Task: estimate the SevenNet-0 (machine-learned potential) result for zinc tin sulfide (ZnSnS$_3$) [R$\bar{3}$] (remark: doubtful: it relaxed to a cell whose proportions differ from the given one's by over 8%).
Answer: Hill-averaged shear modulus G$_H$ 8.83 GPa, polycrystalline Young's modulus (Hill) 23.00 GPa, C$_{11}$ 89.33 GPa, C$_{12}$ 40.13 GPa, C$_{13}$ 2.58 GPa and C$_{33}$ 8.34 GPa

Task: estimate the SevenNet-l3i5 (machine-learned potential) result for PbCaO$_2$S [P4mm].
Answer: Hill-averaged shear modulus G$_H$ 22.42 GPa, polycrystalline Young's modulus (Hill) 58.90 GPa, C$_{11}$ 83.66 GPa, C$_{12}$ 49.17 GPa, C$_{13}$ 27.97 GPa and C$_{33}$ 97.18 GPa